Q: What does r2SCAN give for P at the Σ9 (111)/(-1-15)[1-10] asymmetric tilt grain boundary in fcc Cu (most stable site, one solute atom per 1.00 nm²)?
A: The distance between the phosphorus solute and its closest copper neighbor is 2.38 Å, the net atomic charge of the P solute (Bader) is -0.56 e and the site volume of the P solute from Voronoi tessellation is 11.3 Å³.